DFT results

CsCl-type AuMg by PBEsol -> electronic density of states near the Fermi level (within about 0.2 eV) 0.271 states/eV per atom, ⟨v<sub>F</sub>⟩ 13.05 10⁵ m/s
CrB-type CaSi (space group Cmcm) by LDA -> electronic density of states near the Fermi level (within about 0.2 eV) 0.468 states/eV per atom, ⟨v<sub>F</sub>⟩ 3.694 10⁵ m/s